We ran r2SCAN+rVV10 on r2SCAN geometries on interstitial Co in OH-containing a-SiO2 at one OH group per six Si (charge +1, Fermi level at mid-gap, mean over cells' lowest sites) (remark: not checked against measurements; the glass is a bond-switching model) and found that its incorporation energy with respect to bulk Co is 2.08 eV and its solution energy relative to a free cobalt atom is -2.81 eV.